DFT results

formula; space group; case; theory; remark; substitution energy [eV]
delafossite silver indium oxide; -; Pt_In, 1 in 7; DFT (LDA); doubtful: it includes the strain energy of another functional's geometry; 3.1
epsilon-FeSi; P213; Zn substituting for Fe, 1 in 16; DFT (r2SCAN); -; 1.3
θ-manganese mononitride; -; Cu_Mn, 1 in 16; DFT (PBEsol); -; 2.1
monoclinic SnPtS3Se; Cm, No. 8; Sb_Se (next to 3 Sn), 1 in 6; HSE06+D3(BJ); doubtful: it includes the strain energy of another functional's geometry; 2.2
tetragonal CrAl3; I4/mmm, No. 139; Mn_Cr, 1 in 8; MACE-MPA-0 (machine-learned potential); -; -0.4
hexagonal V3AlC2; P63/mmc, No. 194; B_C, 1 in 16; DFT (PBEsol); -; 0.5
orthorhombic ordered In0.75Ga0.25As; Amm2, No. 38; Ge_In (site 2 of 4), 1 in 12; DFT (PBEsol); doubtful; 0.8
tetragonal Sc2VO5; I-4, No. 82; Nb_V (4-fold site), 1 in 5; DFT (PBEsol); -; -0.5